Calculated properties

With HSE06 on r2SCAN+rVV10 geometries, we obtain for antipolar orthorhombic (Pbca) Hf0.5Zr0.5O2 with Gd on 12.5% of the cation sites and compensating vacancies on 3.12% of the O sites (clamped to the polar phase's (111) plane at +2% biaxial strain, in its own lowest orientation, one quasi-random Hf14Zr14Gd4O62 cell) (remark: not checked against measurements; the polar phase is strongly distorted) an energy difference from the polar Pca2_1 film, E − E_film(Pca2_1) of -5.9 meV per formula unit.
With r2SCAN+rVV10, we obtain for tetragonal (P42/nmc) Hf0.5Zr0.5O2 with Er on 6.25% of the cation sites and compensating vacancies on 1.56% of the O sites (clamped to the polar phase's (111) plane at +2% biaxial strain, in its own lowest orientation, one quasi-random Hf15Zr15Er2O63 cell) (remark: this method missed its lab check; the tetragonal cell is distorted, and is tetragonal only on average) an energy difference from the polar Pca2_1 film, E − E_film(Pca2_1) of 6.5 meV per formula unit.
Calculations on monoclinic (P21/c) Hf0.5Zr0.5O2 with Sr on 3.12% of the cation sites and compensating vacancies on 1.56% of the O sites (clamped to the polar phase's (111) plane at +3% biaxial strain, in its own lowest orientation, one quasi-random Zr16Hf15SrO63 cell) with HSE06 on r2SCAN+rVV10 geometries (remark: not checked against measurements) yield an energy difference from the polar Pca2_1 film, E − E_film(Pca2_1) of -39.1 meV per formula unit.
Calculations on the tetragonal (P42/nmc) phase of HfO2 doped with La on 6.25% of cation sites, with 1.56% of the O sites vacant for charge compensation (epitaxially strained to the (111) plane of the polar phase at +2% biaxial strain, in its own lowest-energy orientation, single Hf30La2O63 SQS) with DFT (r2SCAN) (remark: the same calculation in r2SCAN+rVV10 missed its lab check; the tetragonal cell is distorted, and is tetragonal only on average) yield an energy difference from the polar Pca2_1 film, E − E_film(Pca2_1) of 12.4 meV per formula unit.
Calculations on the polar o-phase of ZrO2 (Pca2₁) (ε_xx = ε_yy = -3% referred to the polar phase's (101) plane, this phase's own lowest-energy orientation) with DFT (LDA) (remark: not checked against measurements) yield an energy difference from the polar Pca2_1 film, E − E_film(Pca2_1) of 0.0 meV per formula unit.
Calculations on the tetragonal (P42/nmc) phase of ZrO2 doped with La on 6.25% of cation sites, with 1.56% of the O sites vacant for charge compensation (epitaxially strained to the (001) plane of the polar phase at 0% biaxial strain, in its own lowest-energy orientation, single Zr30La2O63 SQS) with DFT (r2SCAN) (remark: the same calculation in r2SCAN+rVV10 missed its lab check) yield an energy difference from the polar Pca2_1 film, E − E_film(Pca2_1) of 8.3 meV per formula unit.
With DFT (LDA), we obtain for Hf0.5Zr0.5O2 with the monoclinic P21/c structure, Lu acceptors on 6.25% of the cation sublattice, O-site vacancies (1.56%) providing charge compensation (epitaxially strained to the (111) plane of the polar phase at 0% biaxial strain, in its own lowest-energy orientation, single Hf15Zr15Lu2O63 SQS) (remark: not checked against measurements; the monoclinic phase is strongly distorted) an energy difference from the polar Pca2_1 film, E − E_film(Pca2_1) of 52.3 meV per formula unit.
Calculations on ferroelectric orthorhombic (Pca2_1) ZrO2 with 3.12% uncompensated oxygen vacancies (per O site) (lattice-matched to the (001) plane of the polar phase at 0% biaxial strain, in its own lowest-energy orientation, Zr32O62 supercell) with r2SCAN+rVV10 (remark: not checked against measurements) yield an energy difference from the polar Pca2_1 film, E − E_film(Pca2_1) of 0.0 meV per formula unit.
Calculations on polar orthorhombic (Pca21) HfO2 with Ba on 6.25% of the cation sites and compensating vacancies on 3.12% of the O sites (epitaxially strained to the (001) plane of the polar phase at 0% biaxial strain, in its own lowest-energy orientation, single Hf30Ba2O62 SQS) with DFT-PBEsol (remark: not checked against measurements) yield an energy difference from the polar Pca2_1 film, E − E_film(Pca2_1) of 0.0 meV per formula unit.
Calculations on HfO2 with the monoclinic P21/c structure, In acceptors on 6.25% of the cation sublattice, O-site vacancies (1.56%) providing charge compensation (epitaxially strained to the (001) plane of the polar phase at +2% biaxial strain, in its own lowest-energy orientation, single Hf30In2O63 SQS) with DFT-PBEsol (remark: not checked against measurements) yield an energy difference from the polar Pca2_1 film, E − E_film(Pca2_1) of -88.8 meV per formula unit.
Calculations on antipolar orthorhombic (Pbca) Hf0.5Zr0.5O2 with Zn on 3.12% of the cation sites and compensating vacancies on 1.56% of the O sites (clamped to the polar phase's (001) plane at +2% biaxial strain, in its own lowest orientation, one quasi-random Zr16Hf15ZnO63 cell) with DFT (r2SCAN) (remark: not checked against measurements) yield an energy difference from the polar Pca2_1 film, E − E_film(Pca2_1) of -14.6 meV per formula unit.
Calculations on Sn-substituted HfO2 with the tetragonal P42/nmc structure and an Sn cation fraction of 6.25% (epitaxially strained to the (111) plane of the polar phase at 0% biaxial strain, in its own lowest-energy orientation, single Hf30Sn2O64 SQS) with DFT (LDA) (remark: the same calculation in r2SCAN+rVV10 missed its lab check) yield an energy difference from the polar Pca2_1 film, E − E_film(Pca2_1) of 65.6 meV per formula unit.
With DFT (r2SCAN), we obtain for the antipolar Pbca phase of HfO2 with 12.5% Ti substitution on the cation sublattice (epitaxially strained to the (111) plane of the polar phase at 0% biaxial strain, in its own lowest-energy orientation, single Hf28Ti4O64 SQS) (remark: not checked against measurements) an energy difference from the polar Pca2_1 film, E − E_film(Pca2_1) of -7.7 meV per formula unit.
Calculations on the tetragonal (P42/nmc) phase of Hf0.5Zr0.5O2 doped with Ba on 3.12% of cation sites, with 1.56% of the O sites vacant for charge compensation (epitaxially strained to the (001) plane of the polar phase at 0% biaxial strain, in its own lowest-energy orientation, single Zr16Hf15BaO63 SQS) with r2SCAN+rVV10 (remark: this method missed its lab check; the tetragonal cell is distorted, and is tetragonal only on average) yield an energy difference from the polar Pca2_1 film, E − E_film(Pca2_1) of 60.3 meV per formula unit.
With HSE06 on r2SCAN+rVV10 geometries, we obtain for HfO2 with the monoclinic P21/c structure, Lu acceptors on 6.25% of the cation sublattice, O-site vacancies (1.56%) providing charge compensation (epitaxially strained to the (001) plane of the polar phase at -2% biaxial strain, in its own lowest-energy orientation, single Hf30Lu2O63 SQS) (remark: not checked against measurements) an energy difference from the polar Pca2_1 film, E − E_film(Pca2_1) of -46.6 meV per formula unit.
With DFT (LDA), we obtain for the tetragonal (P42/nmc) phase of HfO2 doped with Gd on 6.25% of cation sites, with 1.56% of the O sites vacant for charge compensation (epitaxially strained to the (111) plane of the polar phase at -1% biaxial strain, in its own lowest-energy orientation, single Hf30Gd2O63 SQS) (remark: the same calculation in r2SCAN+rVV10 missed its lab check; the tetragonal cell is distorted, and is tetragonal only on average) an energy difference from the polar Pca2_1 film, E − E_film(Pca2_1) of 20.5 meV per formula unit.